| crystal | symmetry | method | V/N [Å³ per atom] |
|---|---|---|---|
| Al1 Cr2 Na3 Se6 | C2/m, #12 | DFT-r2SCAN | 20.8 |